DFT results

DFT (PBEsol) predicts that Ga2Ag2S3Te (C2) (+1.5% biaxial strain in the (010) plane) has an E_strained − E_unstrained of 1.998 meV atom⁻¹ and an average of the two in-plane principal stresses (tension taken as positive) of 0.926 GPa.